DFT results

| Compound | Space group | Functional | Density of states N(E) averaged over approximately EF ± 0.4 eV [states/eV per atom] |
|---|---|---|---|
| tetragonal TiPd₄ | #87 | r2SCAN meta-GGA | 0.819 |